formula	space group	system	theory	result
Ni3FeLi2O8	R-3m	ε_[0001] = -1.5%, uniaxial	PET-OMat-S (machine-learned potential)	volume 10 Å³/atom
SrPd2AsBi	I4mm	-	DFT-r2SCAN	formation energy -0.7 eV/atom